Calculations on BH<sub>2</sub>N(CH<sub>3</sub>)<sub>2</sub>* → N(CH<sub>3</sub>)<sub>2</sub>* + BH<sub>2</sub>* on Mo(111) with rev-vdW-DF2 yield a d<sub>TS</sub>(B-N), breaking bond of 2.21 Å, a magnitude of the imaginary frequency at the transition state in the rigid-slab approximation of 307 cm^-1, a Bader charge on the adsorbate in the transition state (net) of -0.99 e and an E<sub>ZPE</sub>(TS) − E<sub>ZPE</sub>(IS) of -0.07 eV.